Computed values

TlTaF6 (space group R-3) by GGA-PBEsol (remark: without LO-TO splitting) → highest zone-center phonon 677 cm-1
ZrNb2CrC4 (space group R3m) by MACE-MPA-0 (machine-learned potential) (remark: without LO-TO splitting) → highest zone-center phonon 653 cm-1
Li2PbF6 (space group P-31m) by GGA-PBEsol (remark: without LO-TO splitting) → highest zone-center phonon 494 cm-1
C10H6N2O4 (space group P-1), under 3 GPa pressure by r2SCAN+D3(BJ) (remark: without LO-TO splitting) → highest zone-center phonon 3307 cm-1
TiFe2Al (space group P4/mmm) by GGA-PBEsol (remark: without LO-TO splitting) → highest zone-center phonon 366 cm-1
ordered InP0.5Sb0.5 (space group P-4m2) by GGA-PBEsol (remark: without LO-TO splitting) → highest zone-center phonon 214 cm-1
MoTlF6 (space group Fm-3m) by MACE-MPA-0 (machine-learned potential) (remark: without LO-TO splitting) → highest zone-center phonon 658 cm-1
Cu2HgTiSeTe3 (space group Cm) by SevenNet-0 (machine-learned potential) (remark: without LO-TO splitting) → highest zone-center phonon 274 cm-1
MoRu5Si4 (space group P4/mmm) by SevenNet-0 (machine-learned potential) (remark: without LO-TO splitting) → highest zone-center phonon 336 cm-1
Ti6In2O (space group Fm-3m) by MACE-MPA-0 (machine-learned potential) (remark: without LO-TO splitting) → highest zone-center phonon 381 cm-1
ordered In0.6Al0.4As0.8Sb0.2 (space group R3m) by SevenNet-l3i5 (machine-learned potential) (remark: without LO-TO splitting) → highest zone-center phonon 346 cm-1
Hf2WSi2Ge (space group Cmmm) by PET-MAD-S 1.6 (machine-learned potential) (remark: without LO-TO splitting) → highest zone-center phonon 330 cm-1
TiTaMoIr (space group F-43m) by GGA-PBEsol (remark: without LO-TO splitting) → highest zone-center phonon 249 cm-1
HfTa4Fe (space group C2/m) by SevenNet-0 (machine-learned potential) (remark: doubtful: it relaxed to a cell whose proportions differ from the given one's by over 8%; without LO-TO splitting) → highest zone-center phonon 205 cm-1
C2Cl4N3Sb (space group Cmcm) by rVV10 (remark: without LO-TO splitting) → highest zone-center phonon 1476 cm-1
Mg3LaHf2 (space group P4/mmm) by SevenNet-l3i5 (machine-learned potential) (remark: without LO-TO splitting) → highest zone-center phonon 268 cm-1